DFT results

| formula | case | method | remark | mean HCl uptake energy per molecule, relative to the adsorbate-free film (negative if downhill) [eV] |
|---|---|---|---|---|
| unsupported 6-cation-layer HfO₂ (100) slab cleaved from the antipolar Pbca phase | indexed on a 10.0 × 5.2 × 5.0 Å cell, with 1 HCl taken up on each face per 26 Å² cell | one-shot HSE06 on r2SCAN+rVV10 orbitals and geometries | not checked against measurements; the bare film is only metastable | -1.917 |